DFT results

We ran HSE06 on Al2Zn4AgLiO8 [P21/c] and found that its calculated E_gap is 2.8 eV.
We ran HSE06 on Zr2SrBaO6 [Pmc21] and found that its calculated E_gap is 5.0 eV.